Calculated properties

orthorhombic GaZr3C in Cmcm, sulfur interstitial by r²SCAN -> binding energy of one added S atom 0.37 eV, volume that one added S atom takes up 16.9 Å³, change of the cell's net moment with one S atom added 0.00 μB
triclinic In8RhP7F48 in P1 by r²SCAN -> shear modulus 4 GPa, Young's modulus 11 GPa